DFT results

According to GGA-PBE, the (111) facet of Pt₂Si (diplatinum silicide) in Fm3̄m has a surface energy γ of 1.12 J/m2.

According to r²SCAN, the LiMgF₃ (011̄2) surface in R3̄ has a surface energy γ of 0.69 J/m2.

At the r²SCAN+rVV10 level, the (0001) surface of TlLuTe2 in P-3m1 shows a surface energy γ of 0.29 J/m2.

According to r²SCAN+rVV10, the ThCoSn (112̄1) surface in P6̄2m (spin polarisation off) has a surface energy γ of 1.44 J/m2.

At the r²SCAN level, the PrFeSi₂ (100) surface in P2₁/m shows a surface energy γ of 1.39 J/m2.

According to r²SCAN+rVV10, the WTc₂Si (110) surface in Fm3̄m has a surface energy γ of 3.11 J/m2.

At the GGA-PBE level, the CsLiPt₃Ga₄ (001) surface in P4/mmm shows a surface energy γ of 0.22 J/m2.

At the GGA-PBE level, the CsRh₂Si₂ (001) surface in I4/mmm shows a surface energy γ of 0.27 J/m2.

According to r²SCAN, the Mo₅N₆ (101̄3) surface in P6₃/mcm has a surface energy γ of 2.65 J/m2.

According to r²SCAN, the (100) surface of K2BeO2 in P21/c has a surface energy γ of 0.42 J/m2.

At the r²SCAN+rVV10 level, the BaIr₂B₂ (001) surface in I4/mmm shows a surface energy γ of 1.09 J/m2.

At the r²SCAN+rVV10 level, the YIr₃B₂ (101̄1) surface in P6/mmm shows a surface energy γ of 2.30 J/m2.

According to r²SCAN+rVV10, the CsCuH₂S₂ (010) surface in P2₁/c has a surface energy γ of 0.15 J/m2.

At the r²SCAN level, the NaPtAs (001) surface in I4₁md shows a surface energy γ of 0.76 J/m2.

According to GGA-PBE, the (210) surface of PtBe in Pm-3m has a surface energy γ of 1.72 J/m2.

According to r²SCAN+rVV10, the (010) surface of BN in Fmm2 has a surface energy γ of 0.20 J/m2.